First-principles data

Task: estimate the vdW-DF2 result for a (010) slab of Si₃Ge₂Sn (Cm) (d_slab = 4.0 Å, hydrogen termination).
Answer: VBM depth below vacuum 5.33 eV

Task: estimate the r2SCAN result for a (010) slab of ScIn₂GaN₄ (Cm) (6.4 Å thick film).
Answer: calculated minimum direct band gap 0.303 eV

Q: What does r2SCAN give for a (10-10) slab of CuAuO₂ (P6₃/mmc) (5.2 Å thick film)?
A: The specific surface energy is 0.50 J/m2.

Q: What does PBEsol give for a (110) slab of Pd₈Au₂Te (C2/m) (7.8 Å thick film)?
A: The calculated E_gap is 0.00 eV.

Q: What does PBEsol give for a (10-10) slab of ThPtIn (P-62m) (19.5 Å thick film)?
A: The calculated E_gap is 0.00 eV.

Task: estimate the LDA result for the (110) surface of KF (Pm-3m) (11.2 Å film) (remark: doubtful: it includes the strain energy of another functional's geometry).
Answer: specific surface energy 0.45 J/m2

Q: What does MACE-MPA-0 (machine-learned potential) give for IrRhZnAl (P-43m)?
A: The arithmetic mean of the Voigt and Reuss shear moduli is 100.5 GPa, the Young's modulus E in the Hill approximation is 257.8 GPa, the C11 is 306.0 GPa, the C12 is 144.4 GPa, the C44 is 116.2 GPa and the Poisson's ratio (Voigt–Reuss–Hill average) is 0.283.

Task: estimate the PBEsol result for a (001) slab of Ni₈Sn₂Sb (Immm) (16.4 Å thick film).
Answer: specific surface energy 2.07 J/m2

Q: What does HSE06 give for the point defect P_O in molybdenum oxytrichloride (C2) (substituted fraction x = 1/6) (remark: doubtful: it includes the strain energy of another functional's geometry)?
A: The substitution energy E_sub is 4.15 eV.

Task: estimate the r2SCAN result for the point defect Sn_Ga in Cr₆GaGe (Pm-3) (substituted fraction x = 1/4).
Answer: DOS within ~0.4 eV of E_F 0.710 states/eV per atom

Q: What does BEEF-vdW give for a (110) slab of Sc₅Co₂ (C2/c) (10.8 Å thick film)?
A: The work function is 3.26 eV.

Task: estimate the r2SCAN result for the point defect Pb_Ge in Ge₃Si₃N₈ (P-6) (substituted fraction x = 1/6).
Answer: absorption edge at α = 10 μm⁻¹ 4.142 eV, reflectivity at 589 nm 14.42 %, n(589 nm) 2.225, imaginary refractive index (589 nm) 0.000, n(193 nm) 2.570 and imaginary refractive index (193 nm) 0.650

Q: What does r2SCAN give for Ba₂SrPd₉ (C2/m) (remark: doubtful: the average over energy may be far from the value at the Fermi level itself, and can even change the other way)?
A: The DOS within ~0.4 eV of E_F is 0.641 states/eV per atom.

Task: estimate the HISS result for the (100) surface of InGaAs2 (P-4m2) (6.2 Å film).
Answer: E_vac − E_CBM 4.50 eV

Task: estimate the LDA+U result for a neutral Fe vacancy in Ba3LaFe2O9 (P-3m1) (30-atom cell).
Answer: DOS within ~0.4 eV of E_F 0.438 states/eV per atom, degree of spin polarisation around E_F -35.07 %, cell spin magnetic moment 12 Bohr magnetons and largest single-site spin moment (m_max) 2.912 Bohr magnetons

Q: What does optB88-vdW give for a neutral Ge vacancy (next to 2 Ge, 2 Mo, 3 Si and 3 W) in W2MoGe3Si3 (Cm) (27-atom cell)?
A: The DOS within ~0.4 eV of E_F is 0.349 states/eV per atom.

Q: What does r2SCAN give for Ir3Ni (P4/mmm)?
A: The calculated E_gap is 0.00 eV.

Q: What does EV93 give for the (110) surface of Cs3BAs2 (C2/c) (20.2 Å film)?
A: The E_vac − E_CBM is 1.44 eV.

Q: What does PBEsol give for BaPt₄Al₄ (I4/m)?
A: The C33 is 241.3 GPa, the C44 is 20.21 GPa, the Poisson's ratio (Voigt–Reuss–Hill average) is 0.368, the speed of sound (longitudinal, polycrystalline) is 4.043 km/s, the S-wave velocity of the polycrystalline material is 1.846 km/s and the Debye temperature from elastic constants is 230.0 K.

Task: estimate the SCAN+rVV10 result for MnBe5Te6 (Cm) (remark: doubtful: it includes the strain energy of another functional's geometry).
Answer: alloy formation enthalpy from the F-43m parent compounds BeTe and MnTe 19.67 meV per atom

Task: estimate the HSE06 result for the point defect v_V⁰ in V₂Mo₇ (P-3m1) (supercell of 36 atoms, under molybdenum-rich conditions) (remark: doubtful: it includes the strain energy of another functional's geometry).
Answer: E_form 4.12 eV

Q: What does PBEsol give for a (10-10) slab of HfPd₃Al₂ (P-3m1) (7.7 Å thick film)?
A: The work function is 3.74 eV.

Task: estimate the r2SCAN+D3(BJ) result for the point defect Bi_Se in AgSe₂NbO₇ (Cmcm) (substituted fraction x = 1/8).
Answer: lattice parameter a 10.79 angstrom, cell parameter along the b axis 7.777 angstrom, c-axis lattice parameter 7.300 angstrom, ⟨d⟩ from the doped site to its 3 NNs 2.151 angstrom and change in average atomic volume 0.549 %

Q: What does r2SCAN give for the point defect S_O (next to 1 Zn) in Sr₂ZnO₃ (Immm) (substituted fraction x = 1/15)?
A: The calculated largest energy gap near the Fermi level is 1.573 eV and the calculated HOMO-LUMO gap is 1.573 eV.